Calculated properties

Formula	Space group	Theory	DOS at the Fermi level [per eV per atom]
AuSb2	Pnnm	r2SCAN+rVV10	0.44
Ta6VMo	I4/mmm	r²SCAN	0.93
ScCoB2	Pnma	r²SCAN	0.21
Zr3NbAl8	R3m	r²SCAN	0.41
La3Ga4Si4	C2/m	r²SCAN	0.36
Cs3NaPu2I9	C2/m	r2SCAN+U	0.56
V3Sb2	C2/m	r²SCAN	0.48
CoNi14Cu	Amm2	r²SCAN	1.14
Ba2EuReO6	Fm-3m	r²SCAN	0.46
Ti3AuC	Pm-3m	r²SCAN	0.38
Zr5Ru4Ir	P4/mmm	r²SCAN	0.34
RuPt2Au	R-3m	r²SCAN	1.06